Sn4Zr8CN3 in P-3m1; r2SCAN; CIELAB lightness L* 77; a* (CIELAB colour) -2; b* -3; C* value in CIELAB color space 3
SnIn3Au4 in I4/mmm; r2SCAN; CIELAB lightness L* 94; a* (CIELAB colour) -1; b* -1; C* value in CIELAB color space 1
Bi2NiMg4 in I4/mcm; r2SCAN; CIELAB lightness L* 83; a* (CIELAB colour) 2; b* 4; C* value in CIELAB color space 4
Sc6Ge2AsSe3 in C2/m; r2SCAN; CIELAB lightness L* 69; a* (CIELAB colour) 3; b* 4; C* value in CIELAB color space 5
MnSbO4 in I4_1md; r²SCAN+U; CIELAB lightness L* 43; a* (CIELAB colour) 5; b* -4; C* value in CIELAB color space 6
NiSr4Sb3O12 in Im-3m; r²SCAN+U; CIELAB lightness L* 31; a* (CIELAB colour) 1; b* -4; C* value in CIELAB color space 4
PtZnSr2O6 in I4/m; r2SCAN; CIELAB lightness L* 40; a* (CIELAB colour) 6; b* -9; C* value in CIELAB color space 11
Ti4Sn2CO in P-3m1; r2SCAN; CIELAB lightness L* 76; a* (CIELAB colour) -1; b* 1; C* value in CIELAB color space 2
Ga6YCa2 in P6/mmm; r2SCAN; CIELAB lightness L* 73; a* (CIELAB colour) 2; b* 10; C* value in CIELAB color space 10
SnAgSc in F-43m; r2SCAN; CIELAB lightness L* 76; a* (CIELAB colour) 0.00; b* 0.00; C* value in CIELAB color space 0.00
InMoNb2 in P4/mmm; r2SCAN; CIELAB lightness L* 80; a* (CIELAB colour) -1; b* -3; C* value in CIELAB color space 3
diiron silicide in Cmcm; r2SCAN; CIELAB lightness L* 76; a* (CIELAB colour) 1; b* 2; C* value in CIELAB color space 2
WV2Nb in P4/mmm; r2SCAN; CIELAB lightness L* 80; a* (CIELAB colour) -1; b* 0.00; C* value in CIELAB color space 1
In4MgY5 in P4/mmm; r2SCAN; CIELAB lightness L* 82; a* (CIELAB colour) -1; b* 1; C* value in CIELAB color space 2
RhW4Nb5 in P4/mmm; r2SCAN; CIELAB lightness L* 81; a* (CIELAB colour) 3; b* 4; C* value in CIELAB color space 5
Ga2IrRu in P4/mmm; r2SCAN; CIELAB lightness L* 69; a* (CIELAB colour) 1; b* -5; C* value in CIELAB color space 5
BiIn4Te2 in I4_1/amd; r²SCAN+rVV10; CIELAB lightness L* 80; a* (CIELAB colour) -2; b* 3; C* value in CIELAB color space 4
Pd2CuGa8 in C2/m; r2SCAN; CIELAB lightness L* 87; a* (CIELAB colour) 0.00; b* 0.00; C* value in CIELAB color space 0.00
Pb2P3O10 in Cm; r2SCAN; CIELAB lightness L* 32; a* (CIELAB colour) 2; b* -2; C* value in CIELAB color space 3
CoMgYLa2 in P4/mmm; r2SCAN; CIELAB lightness L* 78; a* (CIELAB colour) 2; b* 4; C* value in CIELAB color space 4
SnRhCoZr in F-43m; r2SCAN; CIELAB lightness L* 78; a* (CIELAB colour) -4; b* 7; C* value in CIELAB color space 8
Zn3Ni2Yb in P6/mmm; r2SCAN; CIELAB lightness L* 77; a* (CIELAB colour) 3; b* -3; C* value in CIELAB color space 5
Rh5Y4Ca in P4/mmm; r2SCAN; CIELAB lightness L* 73; a* (CIELAB colour) 5; b* 15; C* value in CIELAB color space 16
Al2In9Sr3 in Immm; r2SCAN; CIELAB lightness L* 86; a* (CIELAB colour) -1; b* -1; C* value in CIELAB color space 2
ZnAu in P2/m; r2SCAN; CIELAB lightness L* 85; a* (CIELAB colour) 2; b* -1; C* value in CIELAB color space 2
SrCa3Pd2 in C2/m; r²SCAN+rVV10; CIELAB lightness L* 81; a* (CIELAB colour) -1; b* 19; C* value in CIELAB color space 19
Ga2Ni4La2Sr in C2/m; r2SCAN; CIELAB lightness L* 78; a* (CIELAB colour) 0.00; b* 2; C* value in CIELAB color space 2
AgPtPd2B in P4/mmm; r2SCAN; CIELAB lightness L* 85; a* (CIELAB colour) -4; b* 7; C* value in CIELAB color space 8
Sn6SeS5 in C2/m; r²SCAN+rVV10; CIELAB lightness L* 80; a* (CIELAB colour) 0.00; b* -3; C* value in CIELAB color space 3
Sn2BaSb2 in R-3m; r²SCAN+rVV10; CIELAB lightness L* 80; a* (CIELAB colour) -3; b* -2; C* value in CIELAB color space 3
SnIn3Mg4Ba2 in P-4m2; r2SCAN; CIELAB lightness L* 76; a* (CIELAB colour) 0.00; b* -4; C* value in CIELAB color space 4
SrY2AgAu2In3 in Amm2; r2SCAN; CIELAB lightness L* 79; a* (CIELAB colour) 7; b* 1; C* value in CIELAB color space 7